DFT results

Within LDA, TiNiAl (P63/mmc, no. 194) (remark: doubtful: it includes the strain energy of another functional's geometry) is found to have a ΔH_f of -0.52 eV/atom.
Within PBEsol, SnSi7 (P-4m2, no. 115) ((001) biaxial strain, ε = -1%) (remark: doubtful: the gap is so narrow that the bands may be crossed or inverted) is found to have a computed direct gap E_g,dir of 0.259 eV.
Within HSE06, TlScTe2 (R3m, no. 160) is found to have a computed direct gap E_g,dir of 1.470 eV.
Cd3Al2GaSb3Te3 (Cm, no. 8) was studied in r²SCAN, where its cell volume per atom equals 32.0 Å3/atom.
Zr4InC2S (P-6m2, no. 187) was studied in SevenNet-0 (machine-learned potential), where its compression modulus equals 129 GPa.
CsCa2InCl6 (R3) was studied in LDA, where its cell volume per atom equals 28.2 Å3/atom.
Within SevenNet-0 (machine-learned potential), Lu2Ru3Pt (R-3m, no. 166) is found to have a cell volume per atom of 17.7 Å3/atom.
YAgSe2 (P212121) was studied in r²SCAN, where its lowest Γ-point phonon frequency excluding acoustic modes (imaginary reported as negative) equals 27.54 1/cm.
HfZrLiZn (P4mm) was studied in HSE06 (remark: doubtful: it includes the strain energy of another functional's geometry), where its ΔH_f equals 0.10 eV/atom.
CdZn4Se4Te (R3m) (at 2 GPa) was studied in HSE06, where its cell volume per atom equals 24.5 Å3/atom.
Within r²SCAN, Sr8IrRu3 (Pm-3m, no. 221) is found to have a density of states N(E) averaged over approximately E_F ± 0.4 eV of 0.857 states/eV per atom and a Γ-point frequency of the computational cell's topmost phonon branch of 154.5 1/cm.
actinium sesquioxide (P-3m1, no. 164) (pressurized to 8 GPa) was studied in r²SCAN, where its computed direct gap E_g,dir equals 4.297 eV.